Simulation summary

ThTiSi in P4/nmm, #129 / r2SCAN+rVV10 (remark: the magnetic order is undecided) / largest atomic moment 0.49 μB / magnetisation 0.08 T / size of the spin polarisation at Fermi level 13 % / lead of parallel spins over the best other order 2.2 meV per magnetic atom
BiSbTe3 in R3m / r2SCAN+D4 / density 6.91 g/cm³ / energy above competing phases 0 meV/atom
InCr2O4 in Fd-3m, #227 / r²SCAN / density 5.74 g/cm³ / energy above competing phases 146 meV/atom / cohesive energy 5.00 eV/atom / states at Fermi level 0.17 per eV per atom
Pr5Pt3Au in P6_3/mcm, #193 / r²SCAN / volume 26.2 Å³/atom